{"formula": "lithium alanate", "sg": "I41/a", "xc": "HSE06", "theoretical band gap [eV]": 4.90}
{"formula": "SiCO4", "sg": "P21", "case": "+2.4% biaxial strain in the (010) plane", "xc": "PBE0@PBE", "theoretical band gap [eV]": 9.20}
{"formula": "In2AlPSb2", "sg": "P3m1", "case": "at 2 GPa", "xc": "B3PW91", "theoretical band gap [eV]": 0.28}
{"formula": "cubic BaNbO3", "case": "(001) biaxial strain, ε = -2%", "xc": "AM05", "theoretical band gap [eV]": 0.00}